First-principles data

PET-OMat-S (machine-learned potential) gives a neutral As vacancy (site 3 of 3) in rhombohedral GaAl5PAs5 in R3 (24-atom cell, chemical potentials of the pure elements) a formation energy E_f of 3.60 eV.
DFT (PBEsol) predicts that a neutral Te vacancy (site 3 of 5) in La4SbTe7 in P-4m2 (24-atom cell, from the pure elements) (remark: doubtful) has a formation energy E_f of 0.48 eV.
HSE06 hybrid DFT predicts that a neutral Al vacancy (site 3 of 3) in tetragonal Y2TiPt3Al4 in P-4m2 (30-atom cell, chemical potentials of the pure elements) (remark: doubtful: it includes the strain energy of another functional's geometry) has a formation energy E_f of 1.01 eV.
r2SCAN meta-GGA predicts that a neutral Ge vacancy in monoclinic PbGeP2O8 in C2/c (48-atom cell, chemical potentials of the pure elements) has a formation energy E_f of 12.17 eV.
SevenNet-0 (machine-learned potential) predicts that a neutral Nb antisite on the Zr site (4-fold site) in tetragonal LaZr2NbO8 in I-4 (24-atom cell, chemical potentials of the pure elements) has a formation energy E_f of 2.69 eV.
DFT (PBEsol) predicts that a neutral Ge-on-Co antisite (next to 2 As and 2 Ge) in La2Co4Ge3As in P4mm (30-atom cell, from the pure elements) has a formation energy E_f of 1.39 eV.
r2SCAN+D3(BJ) gives a neutral Sn vacancy (site 1 of 3) in trigonal Sn3GeSSe7 in P3m1 (48-atom cell, chemical potentials of the pure elements) a formation energy E_f of 2.85 eV.
HSE06 hybrid DFT gives a neutral Se vacancy (site 1 of 2) in trigonal NbWS3Se in P3m1 (48-atom cell, chemical potentials of the pure elements) (remark: doubtful: it includes the strain energy of another functional's geometry) a formation energy E_f of 3.13 eV.
r2SCAN+D4 gives a neutral La vacancy (18-fold site) in monoclinic La3Ag5Zn6 in C2/m (28-atom cell, chemical potentials of the pure elements) a formation energy E_f of 2.82 eV.
BEEF-vdW gives a neutral Ta vacancy (site 2 of 4) in triclinic ordered Ta1.6Nb0.4C in P-1 (30-atom cell, chemical potentials of the pure elements) (remark: doubtful: it includes the strain energy of another functional's geometry) a formation energy E_f of 5.25 eV.
rVV10 predicts that a neutral Br vacancy in hexagonal ruthenium(III) bromide in P63/mcm (24-atom host supercell, Ru-rich regime) has a formation energy E_f of 1.64 eV.
optB88-vdW gives a neutral La vacancy in monoclinic CaMg5La2 in C2/m (32-atom cell, chemical potentials of the pure elements) (remark: doubtful: it includes the strain energy of another functional's geometry) a formation energy E_f of 1.59 eV.
r2SCAN+D3(BJ) gives a neutral O vacancy in tetragonal NaCd2GaO4 in I-42m (40-atom cell, chemical potentials of the pure elements) a formation energy E_f of 3.56 eV.
HSE06 hybrid DFT predicts that a neutral N vacancy in Hf3MnN in Cmcm (30-atom cell, from the pure elements) (remark: doubtful: it includes the strain energy of another functional's geometry) has a formation energy E_f of 3.59 eV.
PBEsol+D3(BJ) gives a neutral C antisite on the N site in tetragonal Rb2HgC4N4 in I41/amd (44-atom cell, chemical potentials of the pure elements) (remark: doubtful: it includes the strain energy of another functional's geometry) a formation energy E_f of 5.63 eV.
DFT (PBEsol) predicts that a neutral Se-on-S antisite (site 1 of 4) in MgZn5S4Se2 in P3m1 (36-atom cell, from the pure elements) has a formation energy E_f of 0.29 eV.